First-principles data

According to HSE06, monoclinic Ca1 Na2 Sn1 Te4 in P2/m has a calculated band gap of 0.00 eV. At the r2SCAN+rVV10 level, monoclinic Bi1 Pd1 Sc1 Se3 in P2_1/m shows an in-plane effective electron mass m*_e,∥ of 1.1 m_e, an electron DOS effective mass of 0.74 m_e, a N_C (300 K) of 1.6e+19 per cm³, an energy separation between the two lowest conduction bands of 1.02 eV, a hole mass of 0.73 m_e and a hole mass m_h along the layers of 0.56 m_e. At the r2SCAN level, monoclinic As4 Ca3 Si2 in P2_1/c shows an electron DOS effective mass of 1.4 m_e, a N_C (300 K) of 4e+19 per cm³, an energy separation between the two lowest conduction bands of 0.00 eV, a hole mass of 0.69 m_e, a density-of-states mass m_d* for holes of 0.77 m_e and a valence band effective density of states N_v at 300 K of 1.7e+19 per cm³. According to r2SCAN, tetragonal Ca2 Cu3 Si4 Zn1 in P-4m2 has an unscreened plasma energy of the conduction electrons of 5.16 eV, a minimum Drude plasma frequency over polarization directions of 4.05 eV, a lowest plasmon energy ħω_pl of 15.20 eV, a solar absorptance of an opaque sample of 43 %, a visible transmittance T_vis at a film thickness of 10 nm of 32 % and a hyperbolic bandwidth of 0.00 eV.